Simulation summary

rVV10 run on InGa3TeSeS2 (space group Cm, monoclinic) finished: shear modulus (Hill average) = 14.49 GPa, Young's modulus (Hill average) = 37.08 GPa, highest zone-centre vibration of the computed cell = 304.8 cm⁻¹, energy of mixing from Ga4TeSeS2 and In4TeSeS2 in the Cm structure = 17.31 meV/atom, Poisson's ratio (Hill average) = 0.280
CAM-B3LYP run on Cu2CdGeS2Se2 (space group Fmm2, orthorhombic), -3.6% (001) biaxial strain, out-of-plane dimension fixed (remark: without LO-TO splitting) finished: highest zone-center phonon = 403 cm-1
GGA-PBEsol run on cubic SrFeO3, ε = +4.5% along [001], all other strain components zero finished: density of states within about 0.2 eV of the Fermi level = 0.225 states/eV per atom, spin polarisation near the Fermi level = -27.58 %, largest spin moment on one atom = 2.750 μB, energy relative to the unstrained cell = 18.35 meV/atom, uniaxial stress, positive in tension = 11.07 GPa [experimental value: unstrained SrFeO3 (cubic perovskite, Pm-3m): ordered moment 2.7 μB (for Fe, 77 K, stoichiometric, helical order)]
r²SCAN run on ordered Sn0.5Ge0.5O2 (space group P-421m, tetragonal) (remark: without LO-TO splitting) finished: highest zone-center phonon = 815 cm-1